Computed values

Task: estimate the DFT (PBEsol) result for SbTe (space group P63/mmc) (started as NiAs type).
Answer: density 7.035 g/cm3, nearest-neighbor distance averaged over all atoms 3.134 Å, a 4.013 Å, length of lattice vector c 8.442 Å and minimum distance from Sb to any other atom 3.134 Å

Q: What does DFT (PBE) give for Cd2InP (cadmium indium phosphide) (space group #63)?
A: The density is 5.885 g/cm3, the nearest-neighbor distance averaged over all atoms is 2.770 Å, the a is 4.494 Å, the cell parameter along the b axis is 22.53 Å, the length of lattice vector c is 4.131 Å and the mean distance between the phosphorus site and the 6 closest atoms is 2.757 Å.